Computed values

thermal ALD of Mo on Mo(111) from MoCp(CO)2(NO), then H2O, doses: 10 Pa for 2 s then 100 Pa for 10 s, with 5 s purges | a mean-field microkinetic model on r2SCAN+rVV10//rev-vdW-DF2 (worse than guessing on published processes) (remark: this model missed its lab check; the precursor already loosens a ligand as it lands; the model has no sink for the precursor's carbon, so any that stays limits growth; saturation is unsure, as dense layers rebuild the surface; self-limited growth, with solid MoO2 favoured) | net areal density of Mo atoms added per cycle at 300 °C 3.5 atoms/nm²
thermal ALD MoSi2 grown on Si-terminated (10-11) hexagonal MoSi2 with Mo(CO)6, Si2Cl6 and H2 dosed in that order, doses: 10 Pa for 2 s then 100 Pa for 10 s then 100 Pa for 10 s, with 5 s purges | a mean-field microkinetic model on rev-vdW-DF2 (worse than guessing on published processes) (remark: this model missed its lab check; the model has no sink for the precursor's carbon, so any that stays limits growth; no growth of MoSi2; that may be false, as this functional puts deposition too far uphill) | net areal density of Mo atoms added per cycle at 400 °C 0.00 atoms/nm² | net areal density of Si atoms added per cycle at 400 °C 0.00 atoms/nm²